GGA-PBEsol gives Ba₂ZnTeO₆ in Fm3̄m, cubic (+2% biaxial strain in the (001) plane, other dimensions held) (remark: doubtful) a hole effective mass (harmonic mean over directions) of 1.143 mₑ.

GGA-PBE predicts that argutite (germania) (+3% shear strain between [110] and [001]) has a hole effective mass (harmonic mean over directions) of 1.348 mₑ, an E(ε) − E(0) of 3.557 meV per atom and a shearing stress of 3.892 GPa.

GGA-PBEsol gives ordered PbHf₀.₅Zr₀.₅O₃ in I4mm, tetragonal (+2% biaxial strain in the (110) plane, other dimensions held) (remark: doubtful) a hole effective mass (harmonic mean over directions) of 0.592 mₑ.

GGA-PBE predicts that Sr₂ZrO₄ in Pbam, orthorhombic has a hole effective mass (harmonic mean over directions) of 1.408 mₑ.

LAK gives InSbSe2Te in R3m a hole effective mass (harmonic mean over directions) of 0.503 mₑ.

LDA gives h-boron nitride (+1.5% uniaxial strain along [1-100]) (remark: doubtful) a hole effective mass (harmonic mean over directions) of 1.008 mₑ.

GGA-PBE gives tetragonal BaTiO3 in P4mm (+1.6% uniaxial strain along [001]) (remark: doubtful) a hole effective mass (harmonic mean over directions) of 1.276 mₑ.

GGA-PBE gives PbMgI₄ in R3̄m, rhombohedral a hole effective mass (harmonic mean over directions) of 0.949 mₑ.

revPBE gives ordered Zr₀.₂₅Ti₀.₇₅O₂ in Pmmm, orthorhombic a hole effective mass (harmonic mean over directions) of 2.357 mₑ.

LDA predicts that Na₆SiWO₈ in P2, monoclinic (+0.5% biaxial strain in the (100) plane) (remark: doubtful) has a hole effective mass (harmonic mean over directions) of 2.792 mₑ.

GGA-PBE gives smithsonite (ZnCO3) in R-3c (at 10 GPa) a hole effective mass (harmonic mean over directions) of 1.637 mₑ.

PBEsol+SOC predicts that B₂AlP₂Sb in P3m1, trigonal has a hole effective mass (harmonic mean over directions) of 0.282 mₑ.